{"formula": "PtIr₅", "sg": "P4/mmm", "xc": "r2SCAN", "bulk modulus [GPa]": 356}
{"formula": "Cu2HgSnTe4", "sg": "I-42m", "case": "interstitial F", "xc": "a hydrogen-like model (on r2SCAN's band mass)", "remark": "a hydrogen-like estimate", "acceptor level above the VBM [eV]": 0.06, "depth of the deepest CTL from the closest band edge [eV]": 0.06}